Computed values

## TiNiBi in Pmma
r2SCAN+rVV10 results
cell volume per atom: 20.0 Å^3/atom

## Ca3Pt2Zn2As4 in P-3m1
r²SCAN results
cell volume per atom: 21.3 Å^3/atom

## CaIr2As2 in P3221
r²SCAN results
cell volume per atom: 19.9 Å^3/atom

## Pd$_{7}$Te in Fm-3m
r²SCAN results
cell volume per atom: 15.7 Å^3/atom

## KCaH$_{3}$ in Pnma
r²SCAN results
cell volume per atom: 17.5 Å^3/atom

## Bi$_{2}$OSF$_{2}$ in Pmc2$_{1}$
r2SCAN+rVV10 results
cell volume per atom: 17.1 Å^3/atom

## Sc4FeCo3 in I4/mmm
r²SCAN results
cell volume per atom: 15.8 Å^3/atom

## Rb2Li2TeSe in P4mm
r2SCAN+rVV10 results
cell volume per atom: 28.9 Å^3/atom

## NaPuF$_{4}$ in P4/mmm
r2SCAN+U results
cell volume per atom: 14.4 Å^3/atom

## KLiPbO3 in P21/m
r²SCAN results
cell volume per atom: 15.0 Å^3/atom

## Fe2Co2Ni5 in C2/m
r²SCAN results
cell volume per atom: 10.9 Å^3/atom

## Sc4NiC2Bi in P-6m2
r²SCAN results
cell volume per atom: 17.0 Å^3/atom